DFT results

When Al<sub>2</sub>Ni<sub>9</sub>Ti (space group No. 123) is calculated with r²SCAN, the colour CIELAB (L*) is 85, the colour CIELAB (a*) is 1, the colour CIELAB (b*) is 3 and the colour CIELAB (C*) is 3.